Computed values

| compound | case | theory | remark | result |
|---|---|---|---|---|
| α-cristobalite SiO2(101) slab terminated with F at an areal density of 4.9 nm⁻² | etch step (*O)SiF3 + CF4(g) → *OCF3 + SiF4(g) (CF4 breaking the last Si-O back bond; once the site has reacted with 2 HF), simulation cell of 1.63 nm² | rev-vdW-DF2//r²SCAN+rVV10 | r2SCAN+rVV10 missed its lab check on barriers | Ea (from the adsorbed state) 3.45 eV; ΔE‡ measured from the separated reactants 3.32 eV; energy barrier for the back reaction from the adsorbed product complex 3.54 eV; largest forward energy span between any two states of the reaction profile, including desorption 3.45 eV |
| Si(110) with a monolayer of H (one on each outermost Si atom) | etch step (*Si)(*SiH)SiCl2 + HCl(g) → (*Si)SiCl3 + *SiH2 (HCl breaking the Si-Si chain bond; once the site has reacted with 1 HCl), simulation cell of 1.25 nm² | rev-vdW-DF2//r²SCAN+rVV10 | r2SCAN+rVV10 missed its lab check on barriers | Ea (from the adsorbed state) 1.52 eV; ΔE‡ measured from the separated reactants 1.31 eV; reverse barrier height 0.89 eV |